{"compound": "thortveitite-type indium disilicate", "method": "r2SCAN", "mean electron effective mass [m_e]": 0.39}
{"compound": "rhombohedral ordered Cs0.5Li0.5BCl4", "space_group": "No. 148", "method": "r²SCAN+rVV10", "mean electron effective mass [m_e]": 2.00}
{"compound": "monoclinic YO2H2Cl", "space_group": "No. 11", "method": "r²SCAN+rVV10", "mean electron effective mass [m_e]": 1.10}
{"compound": "orthorhombic MgCaSrSbAs", "space_group": "No. 36", "method": "r²SCAN+rVV10", "mean electron effective mass [m_e]": 0.36}
{"compound": "cubic ordered Sr0.25Ca0.75O", "space_group": "No. 221", "method": "r2SCAN", "mean electron effective mass [m_e]": 0.57}
{"compound": "monoclinic barium orthoborate (Ba3(BO3)2)", "space_group": "No. 12", "method": "r2SCAN", "mean electron effective mass [m_e]": 0.67}
{"compound": "orthorhombic GaCsH4", "space_group": "No. 62", "method": "r2SCAN", "mean electron effective mass [m_e]": 0.87}
{"compound": "trigonal GaPtFeO6", "space_group": "No. 163", "method": "r²SCAN+U", "mean electron effective mass [m_e]": 2.40}
{"compound": "Ba2SrF8", "space_group": "C2/m", "method": "r2SCAN", "mean electron effective mass [m_e]": 11.00}
{"compound": "tetragonal PmAsO4", "space_group": "No. 141", "method": "r2SCAN", "mean electron effective mass [m_e]": 0.48}
{"compound": "triclinic KH2ICl8", "space_group": "No. 2", "method": "r²SCAN+rVV10", "mean electron effective mass [m_e]": 0.80}
{"compound": "orthorhombic MgYKSe3", "space_group": "No. 63", "method": "r²SCAN+rVV10", "mean electron effective mass [m_e]": 0.60}
{"compound": "triclinic LuKP2S6", "space_group": "No. 2", "method": "r2SCAN", "mean electron effective mass [m_e]": 1.60}
{"compound": "monoclinic TbNd2Tl3Te6", "space_group": "No. 12", "method": "r²SCAN+rVV10", "mean electron effective mass [m_e]": 0.59}
{"compound": "monoclinic Mn3Fe3P4O16", "space_group": "No. 4", "method": "r²SCAN+U", "mean electron effective mass [m_e]": 0.66}
{"compound": "orthorhombic zirconium(IV) nitride (Zr3N4)", "space_group": "No. 62", "method": "r2SCAN", "mean electron effective mass [m_e]": 1.60}
{"compound": "C7H12Cl2O", "space_group": "P-1", "method": "r²SCAN+rVV10", "mean electron effective mass [m_e]": 6.20}
{"compound": "orthorhombic Ti2Zn2BaO7", "space_group": "No. 44", "method": "r2SCAN", "mean electron effective mass [m_e]": 3.80}
{"compound": "monoclinic ZrNa2S3", "space_group": "No. 12", "method": "r2SCAN", "mean electron effective mass [m_e]": 0.83}
{"compound": "RbLiAg2Br4", "space_group": "I222", "method": "r²SCAN+rVV10", "mean electron effective mass [m_e]": 0.43}
{"compound": "Cs2TiOF4", "space_group": "Cmcm", "method": "r2SCAN", "mean electron effective mass [m_e]": 18.00}
{"compound": "Tl2InTiBr6", "space_group": "P-1", "method": "r²SCAN+U+rVV10", "mean electron effective mass [m_e]": 2.10}
{"compound": "Rb2ZnSe2", "space_group": "Ibam", "method": "r²SCAN+rVV10", "mean electron effective mass [m_e]": 0.26}
{"compound": "NaSi2O4(OH)·H2O", "space_group": "Fdd2", "method": "r2SCAN", "mean electron effective mass [m_e]": 0.51}
{"compound": "rhombohedral Ga3Bi5Cl12", "space_group": "No. 167", "method": "r²SCAN+rVV10", "mean electron effective mass [m_e]": 4.90}
{"compound": "6H-perovskite CaBa3Sb2O9", "method": "r2SCAN", "mean electron effective mass [m_e]": 0.47}
{"compound": "tetragonal PuCs2Br5Cl", "space_group": "No. 107", "method": "r²SCAN+rVV10", "mean electron effective mass [m_e]": 20.00}
{"compound": "monoclinic C6H10Cu2N20", "space_group": "No. 14", "method": "r²SCAN+rVV10", "mean electron effective mass [m_e]": 25.00}
{"compound": "monoclinic VTa2Ca2O8", "space_group": "No. 15", "method": "r²SCAN+U", "mean electron effective mass [m_e]": 5.30}
{"compound": "orthorhombic C4H16Cl6N2Sn", "space_group": "No. 58", "method": "r²SCAN+rVV10", "mean electron effective mass [m_e]": 1.20}
{"compound": "PbAl2Ti2O8", "space_group": "P-3", "method": "r2SCAN", "mean electron effective mass [m_e]": 5.90}
{"compound": "Ba2PdHfO6", "space_group": "Fm-3m", "method": "r2SCAN", "mean electron effective mass [m_e]": 0.48}